Formula  Symmetry  Method  Maximum longitudinal piezoelectric stress coefficient [C/m2]  Effective d_33 along the optimum direction [pC/N]  max. piezo charge constant d (shear mode) [pC/N]  Absolute hydrostatic piezoelectric constant d_h [pC/N]  Largest longitudinal piezoelectric voltage constant [mV m/N]  Highest electromechanical coupling constant K² (thickness mode) [%]
tetragonal AlGaCu2S4  I-4  r2SCAN meta-GGA  0.14  1.3  2.3  0.0  16.7  0.2